DFT-LDA run on Fe3Pb (P63/mmc, No. 194) finished: energy of formation = 0.3 eV per atom